{"formula": "B₂CuPt", "sg": "I4̄m2, #119", "case": "at 4.5 GPa", "xc": "r²SCAN", "remark": "without LO-TO splitting", "highest optical phonon frequency at Γ [cm-1]": 992}
{"formula": "AgHg₃", "sg": "Cmmm, #65", "xc": "HSE", "remark": "without LO-TO splitting", "highest optical phonon frequency at Γ [cm-1]": 120}
{"formula": "KRhSe₂", "sg": "P3̄m1, #164", "xc": "HSE", "remark": "without LO-TO splitting", "highest optical phonon frequency at Γ [cm-1]": 249}
{"formula": "Br₄I₂Na₂Te", "sg": "C2/m, #12", "xc": "GGA-PBEsol", "remark": "without LO-TO splitting", "highest optical phonon frequency at Γ [cm-1]": 189}